We ran r2SCAN on an I-on-Te substitution (I(Te)) in ordered HfSe1.5Te0.5 (space group C2/m) (1/4 substitution) and found that its density of states N(E) averaged over approximately EF ± 0.4 eV is 0.244 states/eV per atom.

When γ-MnO2 (001) (space group C2/m) (t_film = 6.0 Å) is calculated with LDA (remark: not the ground state), the maximum local spin moment is 2.954 Bohr magnetons.

When vanadium selenide (V3Se) (space group Pm-3n) is calculated with HSE06, the formation energy is -0.40 eV/atom.

We ran HSE06 on a neutral O-site vacancy (v(O)) (site 8 of 8) in niobium vanadium oxide (NbV3O8) (space group Pm) (pure-element reservoirs, 24-atom supercell) (remark: doubtful: it includes the strain energy of another functional's geometry) and found that its defect formation enthalpy ΔHf is 4.23 eV.

When potassium zinc cadmium hydride (K6ZnCdH10) (space group I-42m) is calculated with WC, the electron effective mass is 0.60 m₀.

When the (001) face of yttrium lutetium scandium oxide (Y2LuScO6) (space group P2_1/c) (t_film = 8.6 Å) is calculated with HSE06, the calculated minimum vertical band gap is 4.304 eV.

We ran r2SCAN on MgHg4Se4Te (space group Imm2) and found that its average volume per atom is 30.3 Å³/atom.

We ran HSE06 on a neutral Au-on-P antisite (Au(P)) in barium platinum gold phosphide (Ba6PtAu2P) (space group R3) (simulation box of 40 atoms) and found that its density of states N(E) averaged over approximately EF ± 0.4 eV is 0.593 states/eV per atom.